First-principles data

[r2SCAN+rVV10 with HSE06 band edges] LaGa2(10-12)/Cu2ZnSiTe4(001) contact (remark: this method failed a lab check: a barrier's change between two metals on one substrate): n-type barrier height = 0.407 eV, p-type barrier height = 0.472 eV
[r2SCAN+rVV10 with HSE06 band edges] MgF2(100)/MgTa2O6(100) heterojunction: valence-band offset (MgF2 minus MgTa2O6) = -2.46 eV, conduction-band offset (MgF2 minus MgTa2O6) = 2.73 eV
[r2SCAN+rVV10 with HSE06 band edges] ScNiSb(110)/BiAlO3(11-20) heterojunction: valence-band offset (ScNiSb minus BiAlO3) = 3.04 eV, conduction-band offset (ScNiSb minus BiAlO3) = -0.284 eV
[r2SCAN+rVV10] Ag(111)/1L HfSe2 contact: work of adhesion W_adh for rigid separation = 0.727 J/m^2, vertical separation d_z at the interface = 2.67 Å, contact work function = 4.53 eV, E_vac(with sheet) − E_vac(without sheet) = 0.281 eV
[r2SCAN+rVV10] Bi2O2Se(101) covered by CeO2(111): work of separation per unit area = 0.410 J/m^2, smallest cross-interface atomic separation = 2.56 Å, interfacial dipole energy = 0.0650 eV
[r2SCAN+rVV10] C2/m CoGe(100) on Pna21 BeSiN2(120) (remark: this method failed a lab check: work of separation): work of separation per unit area = 2.23 J/m^2
[r2SCAN+rVV10 with HSE06 band edges] AuSn(10-10)/ZnSnP2(101) contact (remark: this method failed a lab check: a barrier's change between two metals on one substrate): n-type barrier height = 0.910 eV, p-type barrier height = 0.807 eV
[r2SCAN+rVV10] SrPdPtBi2 (space group P2_1/m): bulk modulus = 79 GPa